DFT results

1. reaction TiCpCl2* + AlH(CH3)2Cl* → Ti(CH3)CpCl2* + AlH(CH3)Cl* on Al-terminated Al3Ti(110): r2SCAN+rVV10//rev-vdW-DF2 (remark: the same calculation in rev-vdW-DF2 missed its lab check; may include the slab's own magnetism; a much lower path may exist) activation energy Ea (reference: reactants adsorbed separately) 2.21 eV
2. EtCOOH adsorbed on bare β-Mo2N(001), coverage 0.69 per nm², intact: r2SCAN+rVV10 (remark: the surface is metastable, as it has a lower form) shortest C-Mo bond length between adsorbate and surface 2.24 Å, shortest O-Mo bond length between adsorbate and surface 2.02 Å, largest change in C-O bond length on adsorption 0.193 Å, largest change in C-C bond length on adsorption 0.017 Å, largest change in C-H bond length on adsorption 0.011 Å
3. excess fluorine atom in a-WSi2, in one cell, at the highest saddle of the easiest endless path, with nearby atoms Si 1.70, W 2.15, Si 2.49 Å away, without zero-point energy: RPBE on rescaled r2SCAN geometries (remark: not checked against measurements; a most stable site has a host atom moved to another place, and a lower one may have been missed; an unconverged hop may be higher; for H in metallic glasses such barriers are mostly above the measured ones; a learned potential made the glass) energy barrier to diffusion E_diff 2.39 eV
4. methyl-terminated OSG (SiCOH) with Me/Si ≈ 0.67 (Si27C18O45H54 cell), reaction Si-O + CH3OH → Si-OCH3 + H-O of one molecule with one Si-O bond, at one 1.62 Å bond picked as typical, with the attacked Si bonded to 4 O, and the leaving O to 2 Si at an angle of 145° to the bond: transition-state theory on r2SCAN+rVV10 (remark: not checked against measurements; the glass is a bond-switching model; may be several orders of magnitude too high; no tunnelling or back reaction) intrinsic rate constant at 25 °C with the molecule in place at the bond (log10 of the value in s⁻¹) -18.7, log10 per-bond rate (s⁻¹, equilibrated with 1 bar of gas, 25 °C) -18.8